Simulation summary

Formula	Symmetry	System	Functional	Result
Cu2SbAsS8	No. 5	-	r2SCAN+D3(BJ)	calculated lowest direct bandgap 1.099 eV
HfCuAl5	No. 123	-	PBEsol	intrinsic resistivity at 300 K 19.1 μΩ·cm
ScPt2Zn	No. 123	-	r2SCAN	volume 15.9 Å³/atom
Nb5Mo	Cmmm	-	PET-OMat-S (machine-learned potential)	compression modulus 181 GPa
CuHg2GaTeS3	P1	-	r2SCAN	cell length a 5.824 Å; b 5.852 Å; lattice parameter c 6.936 Å; ρ 6.535 g cm⁻³; mean nearest-neighbour (NN) spacing 2.401 Å
alpha-TiAu	-	+2.4% uniaxial strain along [001]	r2SCAN	mean transverse strain ε_trans -0.891 %
BeIn2SiN4	No. 121	-	HSE06	calculated lowest direct bandgap 2.527 eV; m_h* (harmonic average over directions) 0.476 m₀
ScHfTi4	No. 174	-	PET-OMAD-S (machine-learned potential)	Debye temperature Θ_D from the average sound velocity 330.0 K
RbBiSeTe	No. 160	on the lattice of RbBiSTe	HSE06	calculated E_g 1.81 eV
HfW2O8	C2/m	-	rVV10	E_f -2.65 eV/atom
WAlO4	No. 65	-	r2SCAN	lowest zone-centre optic mode frequency (negative when imaginary) 160.1 cm^-1
ZrNi6Al	No. 123	+3% biaxial strain in the (110) plane, other dimensions held	LDA	calculated E_g 0.00 eV